{"formula": "MgPd2Sn2", "sg": "P-4m2", "xc": "r²SCAN", "bandwidth of hyperbolic dispersion [eV]": 0.00, "metric chroma (C*)": 13, "lightness in CIE L*a*b* colour space": 92, "a* (+ red, − green)": -4, "colour coordinate b*": 12, "lowest plasma energy ħω_p over all polarisations [eV]": 5.76}
{"formula": "pyrite iridium disulfide", "xc": "r²SCAN", "remark": "the magnetic order is undecided", "largest atomic magnetic moment [μB]": 0.19, "Js [T]": 0.17, "unsigned degree of spin polarisation at EF [%]": 23, "energy of the lowest non-ferromagnetic order relative to the ferromagnetic state [meV per magnetic atom]": 0.0}
{"formula": "hexagonal ordered NaLiSe0.5S0.5", "sg": "P-6m2, No. 187", "xc": "r2SCAN+rVV10", "bulk elastic modulus [GPa]": 33}
{"formula": "rhombohedral cesium germanium chloride", "xc": "HSE", "optical permittivity ε_opt": 3.16, "lowest Γ-point optical vibrational wavenumber [cm^-1]": 26, "highest Γ-point phonon frequency including LO–TO splitting [cm^-1]": 304, "mean wavenumber of the polar vibrational modes [cm^-1]": 31}
{"formula": "anti-Ruddlesden-Popper Ca4Sb2O", "sg": "I4/mmm, No. 139", "xc": "r2SCAN+rVV10", "total magnetic moment per atom [μB/atom]": 0.00}
{"formula": "monoclinic ordered Na0.5Li0.5AsS2", "sg": "Pc, No. 7", "xc": "r²SCAN", "mean atomic volume [A^3/atom]": 21.9}
{"formula": "rhombohedral LiSbTe2", "sg": "R-3m, No. 166", "xc": "r²SCAN", "r2SCAN-calculated ε_inf": 17.24}
{"formula": "K2PtAs2", "sg": "Cmcm", "xc": "r2SCAN+rVV10", "formation energy [eV/atom]": -0.42}